Calculated properties

* (112) orthorhombic FeCo3 surface [Immm]: r2SCAN meta-GGA surface energy 2.73 J/m2
* Ta6BiSb [Pm-3]: r2SCAN meta-GGA density 15.74 g/cm³, energy above competing phases 134 meV/atom, cohesive energy 6.55 eV/atom, states at Fermi level 0.30 per eV per atom
* orthorhombic Pd2HfO6 [Pmn21]: r2SCAN meta-GGA density 8.05 g/cm³, energy above competing phases 30 meV/atom, cohesive energy 5.05 eV/atom
* Ti3SnN [Pm-3m]: r2SCAN meta-GGA largest atomic moment 0.58 μB, magnetisation 0.45 T, size of the spin polarisation at Fermi level 30 %, lead of parallel spins over the best other order 14 meV per magnetic atom
* In3Ga2Sb5 [C2]: r²SCAN+rVV10 density 5.67 g/cm³, energy above competing phases 7 meV/atom, cohesive energy 2.99 eV/atom
* triclinic ScInHfS5 [P-1]: r²SCAN+rVV10 volume 22.7 Å³/atom
* orthorhombic Cu10W8O29 [Fmm2]: HSE06 hybrid DFT theoretical band gap 1.01 eV
* monoclinic Na4CaCd3Zr2O10 [C2/m]: HSE06 hybrid DFT theoretical band gap 3.85 eV
* monoclinic SrP3 [C2/m]: r2SCAN meta-GGA energy of formation -0.78 eV/atom
* cubic CaIn [Pm-3m]: r2SCAN meta-GGA volume 28.3 Å³/atom
* orthorhombic Mn4BeAlB4 [Pmmm]: r2SCAN meta-GGA shear modulus 147 GPa, Young's modulus 326 GPa
* (110) monoclinic Ag2TaSbO6 surface [C2/c]: r2SCAN meta-GGA surface energy 0.81 J/m2